Calculated properties

Calculations on the conversion of the adsorbed amidinate complex Al(Me-amd)I2 to surface-bound Al(Me-amd)I and I species on Al3Sc(111) terminated by a mixed aluminum–scandium layer (Me-amd: N,N'-dimethylacetamidinate) with rev-vdW-DF2 yield an Al–I distance in the transition state, breaking bond of 3.93 Å, a magnitude of the imaginary vibrational wavenumber at the saddle point, slab kept rigid of 18 1/cm, a net charge on the adsorbate at the saddle point (Bader partitioning) of -0.89 e and a ΔE_ZPE‡ for the forward reaction of 0.00 eV.
Calculations on AlH2I_ads → AlH2_ads + I_ads on aluminum-terminated Al3Ti(110) with rev-vdW-DF2 yield an Al–I distance in the transition state, breaking bond of 3.21 Å, a magnitude of the imaginary vibrational wavenumber at the saddle point, slab kept rigid of 34 1/cm, a net charge on the adsorbate at the saddle point (Bader partitioning) of -1.15 e and a ΔE_ZPE‡ for the forward reaction of -0.03 eV.
With rev-vdW-DF2, we obtain for AlH2I* → AlH2* + I* on Al/Rh-terminated RhAl(110) (remark: the barrier may be far too high, as the path may not begin at the reactant's lowest pose; the saddle is mainly another motion than the bond's breaking) an Al–I distance in the transition state, breaking bond of 2.54 Å, a magnitude of the imaginary vibrational wavenumber at the saddle point, slab kept rigid of 41 1/cm, a net charge on the adsorbate at the saddle point (Bader partitioning) of 0.30 e and a ΔE_ZPE‡ for the forward reaction of 0.01 eV.